| Compound | Space group | System | Theory | Nearest-neighbour V–S distance, charge state +1 [Å] | off-center displacement of V (charge state +1) [Å] | Nearest-neighbour V–S distance, charge state 0 [Å] | off-center displacement of V (charge state 0) [Å] |
|---|---|---|---|---|---|---|---|
| ordered GeSe0.75S0.25 | No. 2 | vanadium on the Ge site, ordered alloy, Wyckoff position 2i with 1 S and 2 Se neighbors at an average distance of 2.53 Å | r2SCAN+rVV10 | 2.41 | 0.68 | 2.46 | 0.74 |